Calculated properties

Q: What does r2SCAN give for the (111) facet of Zr2NiP [#11] (no spin)?
A: The surface energy is 1.7 J/m2.

Q: What does r2SCAN give for Mg8V5O16 [#12]?
A: The ΔHf is -2.8 eV atom⁻¹.

Q: What does r2SCAN give for Lu4Hf3O12 [#2]?
A: The lattice thermal conductivity along the most conductive direction at 300 K (BTE, r2SCAN) is 3.76 W/(m·K).

Task: estimate the HSE06 with spin-orbit coupling where it matters, at 300 K result for AgCd2InSe4 [I-42m].
Answer: HSE06 electron DOS mass 0.10 m0

Q: What does r2SCAN give for Ta2Pt3Se8 [Pbam]?
A: The calculated density is 8.63 g/cc, the energy above the lowest-energy combination of other phases is -52 meV per atom and the E_coh is 4.83 eV atom⁻¹.

Task: estimate the r2SCAN+rVV10, for the best-conducting or the mean polarisation result for Ta5W3 [#123] (wavelength: 1800, thickness: 10) (remark: above a zero of ε1 at 1.70 eV that is too damped to count).
Answer: lowest plasmon resonance energy (max-conductivity or avg. polarization) 23.66 eV

Task: estimate the HSE06 result for Sc3RhO [#63].
Answer: calculated bandgap 0.0 eV

Task: estimate the r2SCAN result for the (10-13) facet of Tl2Se [#164] (remark: perhaps lowered by a distortion).
Answer: surface energy 0.1 J/m2

Q: What does r2SCAN give for chalcopyrite CuAlSe2 [I-42d]?
A: The ΔHf is -0.8 eV atom⁻¹.

Task: estimate the r2SCAN result for rock-salt PbSe [Fm-3m].
Answer: compression modulus 52 GPa
As measured, PbSe (Fm-3m) has a bulk modulus of 48.5 GPa.

Q: What does at 0 K, r2SCAN+rVV10 give for RbCu2TaTe4 [#40]?
A: The maximum clamped Pockels coefficient r^S is 1.68 pm/V, the maximum n³r (clamped) is 29.5 pm/V and the best-direction ratio of clamped n³r to the dielectric constant along the field is 3.44 pm/V.

Task: estimate the r2SCAN+rVV10 result for the (112) facet of Ag4TeSe5 [#87].
Answer: surface energy 0.6 J/m2